Calculated properties

With HSE06 hybrid DFT, we obtain for Fe on Ga's site next to a vacancy of Ga in wurtzite GaN (space group P63mc) (in its lowest form at each charge) (remark: the spin is unsure; not checked against measurements) a relaxation volume (charge state +1, electron reservoir at the VBM) of 6.9 Å^3, a charge-state +1 relaxation volume, Fermi level pinned to the conduction band edge of 13.0 Å^3, a change in formation energy per unit tensile biaxial strain in the (001) plane for charge state +1 with the Fermi level at the valence band maximum of -156 meV/%, a strain sensitivity of the defect formation energy under [100] uniaxial tensile stress, signed minimum over orientations (q = +1, Fermi level at VBM) of -56 meV/% and a max. dE_f/dε over orientations (uniaxial stress ∥ [100], tensile ε > 0, q = +1, E_F = E_VBM) of -47 meV/%.
Calculations on the V_{Ga}–Ca_{Ga} complex in monoclinic gallium oxide (most favourable atomic arrangement for each defect charge) with r2SCAN meta-GGA (remark: not checked against measurements) yield a relaxation volume (charge state -1, electron reservoir at the VBM) of 10.8 Å^3 and a charge-state -1 relaxation volume, Fermi level pinned to the conduction band edge of 3.6 Å^3.
Calculations on Re replacing Sn in rutile SnO2 (space group P4_2/mnm, tetragonal) (most stable configuration of each charge state) with DD-r²SCAN (remark: not checked against measurements) yield a relaxation volume (charge state +1, electron reservoir at the VBM) of -3.9 Å^3 and a charge-state +1 relaxation volume, Fermi level pinned to the conduction band edge of 4.7 Å^3.
With r2SCAN meta-GGA, we obtain for the Auᵢ defect in periclase (magnesium oxide) (in the lowest-energy configuration along its migration path) (remark: not checked against measurements) a relaxation volume (charge state +1, electron reservoir at the VBM) of 35.2 Å^3 and a charge-state +1 relaxation volume, Fermi level pinned to the conduction band edge of 45.0 Å^3.
With HSE06 hybrid DFT, we obtain for the Cuᵢ–In_{Hf} complex in monoclinic hafnium oxide (space group P2₁/c) (most favourable atomic arrangement for each defect charge) (remark: not checked against measurements) a relaxation volume (charge state +1, electron reservoir at the VBM) of 8.7 Å^3 and a charge-state +1 relaxation volume, Fermi level pinned to the conduction band edge of 8.8 Å^3.
With r2SCAN meta-GGA, we obtain for nitrogen diffusing interstitially in V₂AlC (vanadium aluminum carbide) (space group P6₃/mmc) (highest saddle on the three-dimensional diffusion path, nearest neighbours of N: 6 V, host C displaced from lattice positions) (remark: rough, from a coarse k-mesh) a trace of the relaxation volume tensor of 8.5 Å^3.
Calculations on the Hᵢ–Te_{P} complex in zinc-blende gallium phosphide (space group F4̄3m) (most favourable atomic arrangement for each defect charge) with HSE06 hybrid DFT (remark: not checked against measurements) yield a relaxation volume in charge state 0 of 17.8 Å^3, a slope of the defect formation energy versus biaxial strain in the (001) plane (tensile positive) for charge state 0 of -111 meV/% and a slope of defect formation energy vs. axial tensile strain, uniaxial stress in the [110] direction, q = 0 of -54 meV/%.
Calculations on B on Al's site next to Ca on Al's site in wurtzite AlN (space group P63mc) (in its lowest form at each charge) with HSE06 hybrid DFT (remark: not checked against measurements) yield a relaxation volume (charge state +1, electron reservoir at the VBM) of 8.3 Å^3, a charge-state +1 relaxation volume, Fermi level pinned to the conduction band edge of 15.3 Å^3, a change in formation energy per unit tensile biaxial strain in the (001) plane for charge state +1 with the Fermi level at the valence band maximum of -121 meV/%, a strain sensitivity of the defect formation energy under [100] uniaxial tensile stress, signed minimum over orientations (q = +1, Fermi level at VBM) of -86 meV/% and a max. dE_f/dε over orientations (uniaxial stress ∥ [100], tensile ε > 0, q = +1, E_F = E_VBM) of 42 meV/%.
With r2SCAN meta-GGA, we obtain for the Si_{C}–Sc_{Si} complex in 4H-silicon carbide (space group P6₃mc) (most favourable atomic arrangement for each defect charge) (remark: not checked against measurements) a relaxation volume in charge state 0 of 23.2 Å^3, a slope of the defect formation energy versus biaxial strain in the (001) plane (tensile positive) for charge state 0 of -833 meV/% and a slope of defect formation energy vs. axial tensile strain, uniaxial stress in the [100] direction, q = 0 of -333 meV/%.
With HSE06 hybrid DFT, we obtain for Ga on Zn's site next to N on O's site in wurtzite ZnO (space group P63mc) (in its lowest form at each charge) (remark: not checked against measurements) a relaxation volume in charge state 0 of -0.4 Å^3, a slope of the defect formation energy versus biaxial strain in the (001) plane (tensile positive) for charge state 0 of 6 meV/%, a lowest slope of formation energy vs. tensile strain among defect orientations, uniaxial stress along [100], charge 0 of 1 meV/% and a strain derivative of the defect formation energy for uniaxial stress along [100] (tensile strain positive), charge state 0, maximum over defect orientations of 3 meV/%.
With DFT (PBEsol), we obtain for interstitial Cr in CaF2 (space group Fm-3m) (in the lowest form on its migration path) (remark: not checked against measurements) a relaxation volume (charge state +3, electron reservoir at the VBM) of 34.8 Å^3 and a charge-state +3 relaxation volume, Fermi level pinned to the conduction band edge of 67.3 Å^3.
Calculations on the Cᵢ defect in TaN (tantalum nitride) (space group P6̄2m) (another low site, C takes a site of N and pushes that atom out, C next to 5 Ta, host N displaced off the lattice sites, 0.02 Å from the nearest ideal N site, displaced host atom 3.7 Å away) with r2SCAN meta-GGA (remark: rough, from a coarse k-mesh) yield a trace of the relaxation volume tensor of 7.6 Å^3.
Calculations on the Hᵢ–La_{Zr} complex in ordered Hf₀.₅Zr₀.₅O₂ (space group Pc) (alloy with ordered site occupancies, energetically preferred defect structure taken separately for each charge) with r2SCAN meta-GGA (remark: not checked against measurements) yield a relaxation volume in charge state 0 of 14.4 Å^3, a slope of the defect formation energy versus biaxial strain in the (001) plane (tensile positive) for charge state 0 of -271 meV/% and a slope of defect formation energy vs. axial tensile strain, uniaxial stress in the [100] direction, q = 0 of -77 meV/%.
Calculations on the Kᵢ–B_{Si} complex in α-quartz silica (space group P3₂21) (most favourable atomic arrangement for each defect charge) with HSE06 hybrid DFT (remark: depends on the cell's size; not checked against measurements) yield a relaxation volume in charge state 0 of 24.1 Å^3, a slope of the defect formation energy versus biaxial strain in the (001) plane (tensile positive) for charge state 0 of -114 meV/%, a lowest slope of formation energy vs. tensile strain among defect orientations, uniaxial stress along [100], charge 0 of -86 meV/% and a strain derivative of the defect formation energy for uniaxial stress along [100] (tensile strain positive), charge state 0, maximum over defect orientations of -5 meV/%.
Calculations on the Ir_{Ta} defect in rock-salt tantalum carbide (space group Fm3̄m) with DFT (PBEsol) (remark: not checked against measurements) yield a trace of the relaxation volume tensor of -0.9 Å^3, a dE_f/dε for biaxial strain in the (001) plane, tension positive of 31 meV/% and a slope of defect formation energy vs. axial tensile strain, uniaxial stress in the [100] direction of 13 meV/%.
Calculations on zinc-site vanadium in zinc-blende ZnS (most favourable atomic arrangement for each defect charge) with HSE06 hybrid DFT (remark: not checked against measurements) yield a relaxation volume (charge state +1, electron reservoir at the VBM) of 5.1 Å^3, a charge-state +1 relaxation volume, Fermi level pinned to the conduction band edge of 15.2 Å^3, a change in formation energy per unit tensile biaxial strain in the (001) plane for charge state +1 with the Fermi level at the valence band maximum of -20 meV/% and a strain derivative of the defect formation energy under uniaxial tension along [110], charge state +1, Fermi level at the VBM of -10 meV/%.
Calculations on the Cr_{Al} defect in B3 aluminum arsenide (most favourable atomic arrangement for each defect charge) with r2SCAN meta-GGA (remark: not checked against measurements) yield a relaxation volume in charge state 0 of 0.7 Å^3, a min. slope of formation energy vs. (001) biaxial tensile strain across orientational variants of the defect, charge 0 of -38 meV/%, an upper bound over defect orientations of the formation energy change per unit tensile biaxial strain in the (001) plane, defect charge 0 of 14 meV/%, a lowest slope of formation energy vs. tensile strain among defect orientations, uniaxial stress along [110], charge 0 of -50 meV/% and a strain derivative of the defect formation energy for uniaxial stress along [110] (tensile strain positive), charge state 0, maximum over defect orientations of 13 meV/%.
Calculations on interstitial Br in Ti5Si3 (space group P63/mcm) (most stable site, Br next to 6 Ti) with r2SCAN meta-GGA (remark: rough, from a coarse k-mesh) yield a trace of the relaxation volume tensor of 15.4 Å^3.